HSE06 gives Co$_2$NbSi$_2$ [I4/mmm] (biaxial ε$_∥$ = +0.8%, (100) plane) (remark: without LO-TO splitting) a top zone-centre optical mode of 548 cm-1.

LDA gives CdPbSSe [P$\bar{6}$m2] (remark: without LO-TO splitting) a top zone-centre optical mode of 234 cm-1.

PBEsol predicts that TaPt [P4/nmm] (+3% biaxial strain parallel to (100), zero out-of-plane strain) (remark: without LO-TO splitting) has a top zone-centre optical mode of 166 cm-1.

r²SCAN predicts that Cu$_2$ThSb$_2$ [P$\bar{3}$m1] (in the unit cell of Na$_2$ThSb$_2$) (remark: without LO-TO splitting) has a top zone-centre optical mode of 145 cm-1.

r²SCAN predicts that BaRu$_2$Sn$_2$ [I4/mmm] (remark: without LO-TO splitting) has a top zone-centre optical mode of 238 cm-1.

PET-OMat-S (machine-learned potential) gives Ba$_2$ZnO$_3$ [Cmc2$_1$] (remark: without LO-TO splitting) a top zone-centre optical mode of 589 cm-1.

PET-MAD-S 1.6 (machine-learned potential) predicts that CaSn$_2$ [P$\bar{3}$m1] (remark: without LO-TO splitting) has a top zone-centre optical mode of 172 cm-1.

MACE-MPA-0 (machine-learned potential) gives ZrFeRhGa [F$\bar{4}$3m] (biaxial ε$_∥$ = +1.5%, (001) plane) (remark: without LO-TO splitting) a top zone-centre optical mode of 198 cm-1.